First-principles data

Al2SrTe4 (No. 66), neutral Al-on-Te antisite (Al_Te) (site 2 of 2), 28-site supercell, all Δμ = 0 relative to the elemental phases | HSE06 (remark: doubtful: it includes the strain energy of another functional's geometry) | formation energy E_f: 4.0 eV
Mg2Si2P3As (No. 5), substitutional Sb on the As site (Sb_As), sublattice concentration 1/8 | LDA (remark: doubtful: it includes the strain energy of another functional's geometry) | energy of substitution: 0.8 eV
AlW5Ta6 (No. 71) | r²SCAN | E_f: -0.1 eV atom⁻¹
Sn2ZnPdSr(100) slab (No. 129), d_slab = 9.1 Å | OFR2 | computed bandgap energy: 0.0 eV
GaIn3As4 (No. 8), substitutional Al on the Ga site (Al_Ga) (site 1 of 2), sublattice concentration 1/6 | GGA-PBEsol | computed E_gap (HOMO-LUMO): 0.000 eV
Au3AgSn3 (R-3) | r²SCAN | electronic DOS in a window of about ±0.4 eV centered on the Fermi energy: 0.338 states/eV per atom
Ga3Al3P5As (No. 1) | GGA-PBEsol | mean atomic volume: 21 A^3/atom
TcKCl3 (No. 9), substitutional Se on the Cl site (Se_Cl) (site 1 of 6), sublattice concentration 1/24 | r2SCAN+rVV10 (remark: doubtful: it includes the strain energy of another functional's geometry) | energy of substitution: 1.4 eV